We ran HSE06 on Ti₂CoCu₃Al₂ (space group Pm, monoclinic) and found that its formation energy is -0.1 eV/atom.

We ran r²SCAN+rVV10 on Cr₄AgZnTe₄Se₄ (space group Imm2, orthorhombic) (remark: doubtful: it includes the strain energy of another functional's geometry) and found that its formation energy is -0.6 eV/atom.

We ran r²SCAN on Sr₂PrSbO₆ (space group P2₁/c, monoclinic) and found that its formation energy is -3.0 eV/atom.

We ran r²SCAN on Ca₃PdZn₈ (space group C2/m, monoclinic) and found that its formation energy is -0.4 eV/atom.

We ran HSE06 on SrAu₂Al₂ (space group P4/nmm, tetragonal) (remark: doubtful: it includes the strain energy of another functional's geometry) and found that its formation energy is -0.6 eV/atom.

When a 2D sheet of RhPoBr (space group C2/m, monoclinic) (thickness 1 layer) is calculated with optB88-vdW, the formation energy is -0.3 eV/atom.

We ran GGA-PBEsol on CsLi₅Bi₂ (space group P3m1, trigonal) and found that its formation energy is -0.5 eV/atom.

When Ba₃As (space group R3̄m, rhombohedral) is calculated with r²SCAN, the formation energy is -0.8 eV/atom.

When IrCo (space group P-3m1) is calculated with HSE06 (remark: doubtful: it includes the strain energy of another functional's geometry), the formation energy is 0.0 eV/atom.

When BaAu₂GaGe (space group I4̄m2, tetragonal) is calculated with HSE06, the formation energy is -0.5 eV/atom.

We ran r²SCAN on V₄NiPd₂ (space group Cmmm, orthorhombic) and found that its formation energy is -0.1 eV/atom.

We ran rMS-RPBEl on AgZn₂Ga (space group R3m, rhombohedral) and found that its formation energy is 0.0 eV/atom.

We ran r²SCAN on Ti₆V₆MnCu₂ (space group Fmmm, orthorhombic) and found that its formation energy is 0.0 eV/atom.

When Cd₃Zn₂Te₄Se (space group Cm, monoclinic) is calculated with HSE06, the formation energy is -0.6 eV/atom.

When Al2Se5 (space group Cc) is calculated with r²SCAN+D3(BJ), the formation energy is -0.7 eV/atom.

When Hf₂ZnIn (space group P4/mmm, tetragonal) is calculated with LDA, the formation energy is -0.2 eV/atom.